1. corundum (alumina), Mo at the Al position, charge +3, atom: Al with 6 O at 1.79 to 2.10 Å, 2.8 Å from the defect: PBEsol ΔSCF on r²SCAN geometries (remark: such values missed their lab check, which had only other elements) ΔEB(Al 2p) relative to the perfect crystal 1.44 eV
2. wurtzite aluminum nitride (space group P63mc), N vacancy, charge +3, atom: Al with 3 N at 1.80 to 1.81 Å, 2.3 Å from the defect: HSE06 ΔSCF on r²SCAN geometries (remark: such values missed their lab check, which had only other elements) ΔEB(Al 2p) relative to the perfect crystal 2.23 eV